Simulation summary

Within rev-vdW-DF2, ZnCl on Rh(111) is found to have a shortest bond from adsorbate Zn to surface Rh of 2.60 Å and a Zn-Cl bond length within the adsorbate of 2.12 Å.